With HSE06 ΔSCF on r²SCAN geometries, we obtain for an In atom (neighbours O at 2.09, 2.11, 2.17, 2.25, 2.30 and 2.37 Å; nearest metal In at 3.21 Å) in amorphous-phase In₂O₃ (defect-free, quenched sample 5) (remark: not checked against measurements; a learned potential made the glass) a XPS chemical shift ΔE_b of the In 3d level relative to its mean in the defect-free film of -0.13 eV.
Calculations on an In atom (neighbours O at 2.10, 2.20, 2.23, 2.24 and 2.41 Å; H at 1.80 Å; nearest metal Zn at 3.09 Å; 1.8 Å from the defect) at an O vacancy with one H 3.4 Å away (charge -1; as H on metal; the missing O was bonded to 3 In and 1 Ga; the metals nearest to the vacant site are Ga at 1.5 Å, Zn at 1.9 Å, Ga at 2.2 Å, Zn at 3.2 Å and Ga at 3.3 Å) in amorphous-phase InGaZnO₄ with HSE06 ΔSCF on r²SCAN geometries (remark: not checked against measurements; a learned potential made the glass; metals trap two of the electrons, and in HSE06 such forms are almost never as stable as charge +1; without the cell's charged background, about 0.2 eV higher per unit of positive charge) yield a XPS chemical shift ΔE_b of the In 3d level relative to its mean in the defect-free film of -0.33 eV.